- Q³ α-cristobalite SiO2(101) surface (4.9 SiOH nm⁻²), band of the Si-O stretch of OH bonded to Si (mixed with the bend of OH bonded to Si; motion of the slab's own bonds; 6 modes per cell) at the reacting site after the step O-SiMe3* + [AlMe2(OiPr)]2 → O-Al2Me3(OiPr)2* + SiMe4 (earlier: SiMe3(NMe2) binds at O-H and loses NMe2 as HNMe2), 1.6 nm² per periodic cell: rev-vdW-DF2 (remark: not checked against measurements; the product may have lower forms) I_IR per cell (E ⊥ surface) 310 km/mol
- uncovered (110) face of molybdenum, band of the antisymmetric deformation of CH3 bonded to N (the higher in wavenumber of 2 such; 2 modes per cell) at the reacting site before the step NMe2* + H* → HNMe2 (earlier: HNMe2 dissociates at a bond to H), 1.1 nm² per periodic cell: rev-vdW-DF2 (remark: not checked against measurements) I_IR per cell (E ⊥ surface) 6.7 km/mol